HISS gives monoclinic SnSi5CGe5 in No. 8 a density of states within about 0.4 eV of the Fermi energy of 0.046 states/eV per atom. DFT-LDA gives a (100) slab of tetragonal Na2MgSnSe4 in No. 82 (10.3 Å film) a valence band maximum below the vacuum level of 5.80 eV. r2SCAN meta-GGA gives a V_La (q = 0) center in tetragonal LaTiSb2 in No. 129 (32-atom cell) a mean radial shift ⟨Δr⟩ of the defect's first neighbours (negative if inward) of -0.020 Å and a maximum host-atom displacement of 0.110 Å. DFT (PBEsol) predicts that the (010) surface of Ti5WGe2Si2 in Cmmm (4.4 Å film) has a surface energy γ of 1.42 J/m2. PET-OMAD-S (machine-learned potential) predicts that a neutral Sc vacancy (next to 3 S and 2 Se) in Sc8Se3S4 in C2/m (30-atom cell, from the pure elements) has a ΔEf of 1.60 eV. HSE06 hybrid DFT gives a Zn_Si center in trigonal tantalum disilicide in No. 151 (1 in 18) a density of states within about 0.4 eV of the Fermi energy of 0.228 states/eV per atom. r2SCAN meta-GGA gives a (100) slab of orthorhombic YPd3Au4 in No. 71 (9.9 Å film) an electron work function of 4.44 eV. r2SCAN meta-GGA gives a (11-20) slab of rhombohedral YSc2Pd4Zn in No. 166 (6.8 Å film) an electron work function of 3.62 eV.